Calculated properties

a parallel bilayer of InSe in AbbA AbbA stacking (out-of-plane pressure of 0.5 GPa, stacking labeled bottom to top, anions in uppercase) was studied in optB86b-vdW (remark: not checked against measurements; sensitive to the choice of valence shells), where its energy (enthalpy) relative to AbbA BccB stacking equals 125.33 meV per unit cell and its vdW gap d_vdW (atomic plane to atomic plane) equals 3.652 angstrom.